First-principles data

PBEsol + non-self-consistent spin-orbit coupling on rescaled r2SCAN geometries predicts that a free-standing 1.25 nm diameter [2-1-10] nanowire of Re (P63/mmc) (23 atoms in one repeat length) has a N(E_F) of 0.921 states/(eV atom). PBEsol gives randomly placed Pt atoms on Mo sites in Mo (Im-3m) (N_defects/N_sites = 12.0/100) a N(E_F) of 0.75 states/(eV atom). RPBE on rescaled r2SCAN geometries predicts that a free-standing 1.91 nm thick (110) film of ZrSi2 (Cmcm) (32 atomic layers, both faces Si-terminated and cut 0.37 Å above the next Si layer) has a N(E_F) of 0.254 states/(eV atom). RPBE on rescaled r2SCAN geometries gives a free-standing 2.29 nm thick (110) film of PtAl2 (Fm-3m) (11-atomic-layer-thick film) a N(E_F) of 0.416 states/(eV atom). PBEsol + non-self-consistent spin-orbit coupling on rescaled r2SCAN geometries predicts that a free-standing 0.59 nm diameter [001] nanowire of W2N (I41/amd) (18 atoms per repeat, as W12N6) (remark: functionals differ widely on its moments) has a N(E_F) of 0.742 states/(eV atom). RPBE on rescaled r2SCAN geometries predicts that a free-standing 0.58 nm diameter [10-10] nanowire of TaSi2 (P6222) (15 atoms per unit cell, composition Ta5Si10) (remark: partly reconstructed from the ideal cut) has a N(E_F) of 0.361 states/(eV atom). r2SCAN on PBEsol geometries predicts that randomly placed Zn atoms on Al sites in Al3Sc (Pm-3m) (2.9 per 100 lattice sites, or 4% of the Al sites) has a N(E_F) of 0.29 states/(eV atom). r²SCAN predicts that a free-standing 1.21 nm thick (110) film of Rh (Fm-3m) (9 atomic layers thick, top surface covered by an ordered hydrogen overlayer at 9.8 atoms nm⁻²) (remark: magnetic here, unlike the bulk, perhaps spuriously; functionals differ widely on its moments) has a Fermi-level DOS normalized per conductor atom of 1.29 states/(eV atom). RPBE on rescaled r2SCAN geometries gives a free-standing 1.42 nm thick (001) film of Os2Al3 (I4/mmm) (10 atomic layers, Al termination top and bottom, bulk-truncated d_12(Al–Os) = 1.26 Å) a N(E_F) of 0.251 states/(eV atom).